Computed values

According to r2SCAN, a neutral V_Ge center in Na2MnGeO4 (Pc, #7) (32-atom cell) has a total magnetic moment per cell of 16 μB and a highest spin magnetic moment among all atomic sites of 3.172 μB.